{"compound": "TaNb", "space_group": "Fd-3m, cubic", "system": "Ti incorporated on the Nb sublattice, site fraction 1/16", "method": "SOGGA", "ΔE_sub [eV]": 0.09}
{"compound": "La2FeZnC", "space_group": "P4/mmm, tetragonal", "system": "Cd incorporated on the Zn sublattice, site fraction 1/6", "method": "DFT (PBEsol)", "remark": "doubtful", "ΔE_sub [eV]": -0.05}
{"compound": "CaF2-type cobalt disilicide", "system": "Pt incorporated on the Si sublattice, site fraction 1/16", "method": "HSE06 hybrid DFT", "ΔE_sub [eV]": 1.05}
{"compound": "MnNiN2", "space_group": "I-42d, tetragonal", "system": "Zn incorporated on the Ni sublattice, site fraction 1/8", "method": "HSE06 hybrid DFT", "remark": "doubtful: it includes the strain energy of another functional's geometry", "ΔE_sub [eV]": -0.41}
{"compound": "famatinite (Cu3SbS4)", "system": "Se incorporated on the Sb sublattice, site fraction 1/4", "method": "SOGGA11", "remark": "doubtful: it includes the strain energy of another functional's geometry", "ΔE_sub [eV]": 1.87}
{"compound": "CoCu7", "space_group": "P2/m, monoclinic", "system": "Fe incorporated on the Cu sublattice (site 4 of 5), site fraction 1/28", "method": "vdW-DF-cx", "remark": "doubtful: it includes the strain energy of another functional's geometry", "ΔE_sub [eV]": 0.18}
{"compound": "Mo4Se5Te3", "space_group": "P1, triclinic", "system": "I incorporated on the Te sublattice (site 1 of 3), site fraction 1/6", "method": "r²SCAN+D3(BJ)-ATM", "ΔE_sub [eV]": 0.89}
{"compound": "ScPdGa4", "space_group": "P21/m, monoclinic", "system": "Zn incorporated on the Ga sublattice (5-fold site), site fraction 1/16", "method": "HSE06 hybrid DFT", "ΔE_sub [eV]": 0.14}
{"compound": "Al5NAs3Sb", "space_group": "Cm, monoclinic", "system": "Si incorporated on the As sublattice (site 1 of 3), site fraction 1/18", "method": "BEEF-vdW", "remark": "doubtful: it includes the strain energy of another functional's geometry", "ΔE_sub [eV]": 1.47}
{"compound": "trivanadium tetrasulfide", "space_group": "P63/m, hexagonal", "system": "Cl incorporated on the S sublattice (4-fold site), site fraction 1/16", "method": "optB88-vdW", "remark": "doubtful: it includes the strain energy of another functional's geometry", "ΔE_sub [eV]": 0.21}
{"compound": "Y2Sc3In2N7", "space_group": "R3m, rhombohedral", "system": "Lu incorporated on the Sc sublattice (site 3 of 3), site fraction 1/9", "method": "r2SCAN meta-GGA", "ΔE_sub [eV]": 0.11}
{"compound": "TiPd2", "space_group": "I4/mmm, tetragonal", "system": "Zr incorporated on the Ti sublattice, site fraction 1/9", "method": "DFT (PBEsol)", "ΔE_sub [eV]": -0.24}
{"compound": "Hf5SnSb2", "space_group": "C2/c", "system": "Al substituting for Sn, 1 in 4", "method": "HSE06 hybrid DFT", "ΔE_sub [eV]": -0.70}
{"compound": "beta-distrontium silicate", "system": "Rh incorporated on the Sr sublattice (17-fold site), site fraction 1/8", "method": "BLYP", "remark": "doubtful: it includes the strain energy of another functional's geometry", "ΔE_sub [eV]": 8.10}
{"compound": "ScAlO3 perovskite", "space_group": "Pnma", "system": "Ni substituting for Al, 1 in 8", "method": "r2SCAN meta-GGA", "ΔE_sub [eV]": 6.03}
{"compound": "VCr2Mn3", "space_group": "P4/mmm", "system": "W substituting for Cr, 1 in 8", "method": "HSE06 hybrid DFT", "ΔE_sub [eV]": -0.95}
{"compound": "δ-lithium metaaluminate", "system": "Cd incorporated on the Al sublattice, site fraction 1/10", "method": "SevenNet-0 (machine-learned potential)", "ΔE_sub [eV]": 6.61}
{"compound": "Mg2Rh", "space_group": "P-62m, hexagonal", "system": "Ag incorporated on the Mg sublattice (12-fold site), site fraction 1/18", "method": "DFT-LDA", "remark": "doubtful: it includes the strain energy of another functional's geometry", "ΔE_sub [eV]": 0.62}
{"compound": "TaNb2WP4", "space_group": "Pmm2, orthorhombic", "system": "Hf incorporated on the Nb sublattice (site 2 of 2), site fraction 1/8", "method": "PET-OMAD-S (machine-learned potential)", "ΔE_sub [eV]": -0.33}
{"compound": "rutile vanadium(IV) oxide", "system": "S incorporated on the O sublattice, site fraction 1/16", "method": "WC", "remark": "doubtful: it includes the strain energy of another functional's geometry", "ΔE_sub [eV]": 4.46}
{"compound": "Ti2Ag", "space_group": "I4/mmm", "system": "Na substituting for Ag, 1 in 9", "method": "PET-OMat-S (machine-learned potential)", "ΔE_sub [eV]": 1.63}
{"compound": "hafnium triselenide", "space_group": "P21/m, monoclinic", "system": "C incorporated on the Se sublattice (site 1 of 3), site fraction 1/24", "method": "HSE06+D3(BJ)", "ΔE_sub [eV]": 4.26}
{"compound": "Ca2LaIn9", "space_group": "P4/mmm", "system": "Hg substituting for In (site 4 of 4), 1 in 18", "method": "BEEF-vdW", "remark": "doubtful: it includes the strain energy of another functional's geometry", "ΔE_sub [eV]": 0.21}
{"compound": "beta-tungsten silicide", "system": "Br incorporated on the Si sublattice, site fraction 1/18", "method": "WC", "remark": "doubtful: it includes the strain energy of another functional's geometry", "ΔE_sub [eV]": 4.75}
{"compound": "TeAsI", "space_group": "C2/m", "system": "Sb substituting for As, 1 in 12", "method": "DFT-LDA", "remark": "doubtful: it includes the strain energy of another functional's geometry", "ΔE_sub [eV]": -0.25}
{"compound": "Pd9Al2Bi", "space_group": "P4/mmm, tetragonal", "system": "Cu incorporated on the Pd sublattice (site 1 of 4), site fraction 1/36", "method": "DFT (PBEsol)", "ΔE_sub [eV]": 0.55}
{"compound": "Y2Sc3In3N8", "space_group": "C2/m, monoclinic", "system": "Pb incorporated on the Y sublattice, site fraction 1/4", "method": "r2SCAN meta-GGA", "ΔE_sub [eV]": 6.78}
{"compound": "Ti3TaIn2", "space_group": "P4/mmm, tetragonal", "system": "vanadium incorporated on the Ta sublattice, site fraction 1/4", "method": "r²SCAN+SOC", "remark": "doubtful: it includes the strain energy of another functional's geometry", "ΔE_sub [eV]": 0.07}
{"compound": "Ti6CN2", "space_group": "P42/mnm, tetragonal", "system": "P incorporated on the N sublattice, site fraction 1/8", "method": "HSE06 hybrid DFT", "ΔE_sub [eV]": 2.88}
{"compound": "Ti4O5", "space_group": "I4/m, tetragonal", "system": "H incorporated on the O sublattice (4-fold site), site fraction 1/20", "method": "MACE-MPA-0 (machine-learned potential)", "ΔE_sub [eV]": 4.84}
{"compound": "rhombohedral Sb2Te3", "space_group": "R-3m", "system": "Ga substituting for Sb, 1 in 14", "method": "rVV10", "ΔE_sub [eV]": 0.08}
{"compound": "MgCrFe2B4", "space_group": "Pmmm, orthorhombic", "system": "C incorporated on the B sublattice (3-fold site), site fraction 1/16", "method": "r²SCAN+rVV10", "remark": "doubtful: the run may have ended in a false, metastable or unconverged electronic or spin state", "ΔE_sub [eV]": 2.35}